Computed values

According to DFT (PBEsol), cubic Cd1 Mn2 S4 in No. 227 (remark: not the ground state) has an electronic density of states near the Fermi level (within about 0.4 eV) of 0.555 states/eV per atom, a DOS spin polarization near EF of 50.85 % and a largest local spin magnetic moment μ_spin of 3.622 Bohr magnetons.

When Mn1 Pt1 Sb1 (F-43m) is measured, the ordered moment is 4.02 μB (half-Heusler, for Mn, spin moment only, XMCD sum rules). At the DFT (PBEsol) level, cubic Mn1 Pt1 Sb1 in No. 216 shows an electronic density of states near the Fermi level (within about 0.4 eV) of 0.281 states/eV per atom, a DOS spin polarization near EF of 73.69 % and a largest local spin magnetic moment μ_spin of 3.796 Bohr magnetons.